PdSeTe(010) slab in P2_1/c, 9.6 Å film by r²SCAN -> workfunction 4.90 eV
BaO4SrTi(100) slab in I4mm, 7.9 Å film by GGA-PBE -> computed electronic band gap 2.38 eV
AsIn2Pt8 in P4/mmm, lead on the indium site (PbIn), 1 in 8 by r²SCAN -> a-axis length 4.017 Å, unit-cell edge length c 11.23 Å, average distance from the impurity site to the 12 nearest atoms 2.891 Å, change in cell volume per atom 0.548 %
MoRu(110) slab in Pm-3m, 8.8 Å film by r2SCAN+D3(BJ)-ATM -> workfunction 4.66 eV